| Crystal | Space group | Case | Theory | Remark | Result |
|---|---|---|---|---|---|
| Be2Si2AsP3 | C2 | silver at the beryllium position | r2SCAN, against HSE06's band edges | - | acceptor CTL w.r.t. VBM 0.53 eV; ionisation energy of the defect's deepest level with respect to the closer band edge 0.53 eV |
| galena (PbS) | Fm-3m | interstitial F | a hydrogen-like model (on r2SCAN+rVV10's band mass) | a hydrogen-like estimate | acceptor CTL w.r.t. VBM 0.00 eV; ionisation energy of the defect's deepest level with respect to the closer band edge 0.00 eV |
| chalcopyrite MgGeSb2 | - | Li_{Mg} center | a hydrogen-like model (on r2SCAN+rVV10's band mass) | a hydrogen-like estimate | acceptor CTL w.r.t. VBM 0.02 eV; ionisation energy of the defect's deepest level with respect to the closer band edge 0.02 eV |
| BeZnSn2As4 | I-4 | Li_{Zn} center | a hydrogen-like model (on r2SCAN's band mass) | a hydrogen-like estimate | acceptor CTL w.r.t. VBM 0.03 eV; ionisation energy of the defect's deepest level with respect to the closer band edge 0.03 eV |
| Cd2ZnS3 | Imm2 | Sb on S's site | r2SCAN, against HSE06's band edges | - | acceptor CTL w.r.t. VBM 1.36 eV; ionisation energy of the defect's deepest level with respect to the closer band edge 1.00 eV |
| tetragonal yttrium oxyfluoride | P4/nmm | Ba_{Y} center | r2SCAN, against HSE06's band edges | - | acceptor CTL w.r.t. VBM 1.40 eV; ionisation energy of the defect's deepest level with respect to the closer band edge 1.40 eV; defect-related photoluminescence (PL) peak energy 3.63 eV; defect capture barrier Eb (classical) 2.05 eV |
| Sr6Si2O | P21/c | Zn_{i} center | r2SCAN, against HSE06's band edges | - | acceptor CTL w.r.t. VBM 0.10 eV |
| delta-GaSe | P63mc | Ru on Se's site | r2SCAN+rVV10, against HSE06's band edges | - | acceptor CTL w.r.t. VBM 0.60 eV; ionisation energy of the defect's deepest level with respect to the closer band edge 0.65 eV |